PBE run on ordered ZnGe0.5Si0.5N2 (Pc) finished: hole eff. mass (directional harmonic avg.) = 0.682 m_e
r²SCAN run on ordered Al0.8Ga0.2As0.2Sb0.8 (Cm) finished: hole eff. mass (directional harmonic avg.) = 0.187 m_e, alloy formation enthalpy from the Cm parent compounds Ga5AsSb4 and Al5AsSb4 = 11.85 meV per atom
rev-vdW-DF2 run on ZrSSe (C2/m), sheet, 1 layer finished: hole eff. mass (directional harmonic avg.) = 0.209 m_e
PBE+D3(BJ) run on I1 P1 Zn2 (R3m), 2D form, 2-layer stack finished: hole eff. mass (directional harmonic avg.) = 0.176 m_e
r²SCAN run on ordered Ga0.75Al0.25Sb0.5As0.5 (Pm) (remark: doubtful) finished: hole eff. mass (directional harmonic avg.) = 0.279 m_e
SCAN run on ordered Al0.625In0.375P0.5As0.5 (P1) finished: hole eff. mass (directional harmonic avg.) = 0.270 m_e
r²SCAN run on ordered Sn0.5Si0.5O2 (C222_1) (remark: doubtful) finished: hole eff. mass (directional harmonic avg.) = 3.905 m_e
PBEsol run on F1 K1 (Fm-3m) (remark: doubtful) finished: hole eff. mass (directional harmonic avg.) = 2.660 m_e
LDA run on Bi1 S2 Sb1 Se1 (R3m) (remark: doubtful: the gap is so narrow that the bands may be inverted) finished: hole eff. mass (directional harmonic avg.) = 0.614 m_e
LDA run on Al1 B1 Ga3 In3 N8 (Cm) finished: hole eff. mass (directional harmonic avg.) = 0.323 m_e
r²SCAN run on Sr4TeS3 (Pm-3m) finished: hole eff. mass (directional harmonic avg.) = 0.474 m_e, VRH shear modulus G = 30.51 GPa, aggregate Young's modulus Y (VRH) = 74.92 GPa, highest Gamma-point phonon wavenumber of the calculated cell = 192.3 cm⁻¹, alloy formation enthalpy from the Fm-3m parent compounds SrTe and SrS = 87.64 meV per atom, isotropic Poisson ratio (VRH) = 0.228
PBEsol run on O6 Se1 Te1 (P2_1/c) (remark: doubtful) finished: hole eff. mass (directional harmonic avg.) = 1.820 m_e
r2SCAN+D3(BJ) run on β-ZrNCl, 2D form, 1-layer finished: hole eff. mass (directional harmonic avg.) = 2.212 m_e
PBEsol run on In1 N3 Sc1 Y1 (Pmmm) finished: hole eff. mass (directional harmonic avg.) = 0.445 m_e, VRH shear modulus G = 114.1 GPa, aggregate Young's modulus Y (VRH) = 283.5 GPa, highest Gamma-point phonon wavenumber of the calculated cell = 605.0 cm⁻¹, alloy formation enthalpy from the Pmmm parent compounds Sc2InN3 and Y2InN3 = 19.93 meV per atom, isotropic Poisson ratio (VRH) = 0.242
PBEsol run on ordered CdTe0.75Se0.25 (P-43m) finished: hole eff. mass (directional harmonic avg.) = 0.126 m_e
PBE+D3(BJ) run on Al1 B1 Cu2 Se4 (I-4) finished: hole eff. mass (directional harmonic avg.) = 0.413 m_e
PBEsol run on Ti4Co3IrSb4 (P-43m) finished: hole eff. mass (directional harmonic avg.) = 0.717 m_e, alloy formation enthalpy from the F-43m parent compounds TiCoSb and TiIrSb = 16.65 meV per atom
r²SCAN run on Nb1 O4 Y1 (P2/c) finished: hole eff. mass (directional harmonic avg.) = 1.776 m_e
LDA run on Cs2 F6 Pt1 (Fm-3m) (remark: doubtful) finished: hole eff. mass (directional harmonic avg.) = 7.186 m_e
PBEsol run on Cd2 O8 Ti3 (R-3m) finished: hole eff. mass (directional harmonic avg.) = 1.902 m_e
LDA run on ordered Cs0.5Li1.5S (P-3m1) finished: hole eff. mass (directional harmonic avg.) = 2.610 m_e
PBEsol run on ordered MoTe0.25Se0.25S1.5, 2D form finished: hole eff. mass (directional harmonic avg.) = 0.653 m_e, alloy formation energy referenced to the corresponding Mo2SeS3 and Mo2TeS3 sheets = 1.371 meV per atom
PBE+D3(BJ) run on ordered Sb2Se1.5Te1.5 (Pm) finished: hole eff. mass (directional harmonic avg.) = 0.695 m_e
PBE run on AgCrP2Se6 (C2), sheet, 2 layers finished: hole eff. mass (directional harmonic avg.) = 1.037 m_e, maximum site-projected spin moment = 3.102 μB
PBEsol run on Cl6 Si1 Zn1, 2D form finished: hole eff. mass (directional harmonic avg.) = 1.830 m_e
PBEsol run on Ge2 N6 Si1 Zn3 (C2/m) (remark: doubtful) finished: hole eff. mass (directional harmonic avg.) = 0.647 m_e
PBE+D3(BJ) run on Li1 O3 Sb1 (R-3) (remark: doubtful) finished: hole eff. mass (directional harmonic avg.) = 3.611 m_e
r²SCAN run on Sc6AlGa3N10 (Amm2) finished: hole eff. mass (directional harmonic avg.) = 0.341 m_e, alloy formation enthalpy from the I4/mmm parent compounds Sc3Ga2N5 and Sc3Al2N5 = 0.503 meV per atom
RPBE run on Al2 B4 N5 P1 (C222) finished: hole eff. mass (directional harmonic avg.) = 0.693 m_e
PBEsol run on Al4 Ga1 In1 N6 (Cm) (remark: doubtful) finished: hole eff. mass (directional harmonic avg.) = 0.890 m_e
r2SCAN+D3(BJ) run on ordered InSe0.5S0.5 (R3m), 2D form, 1-layer finished: hole eff. mass (directional harmonic avg.) = 3.903 m_e
LDA run on Bi2Sb2Te5Se (Cm) (remark: doubtful) finished: hole eff. mass (directional harmonic avg.) = 0.288 m_e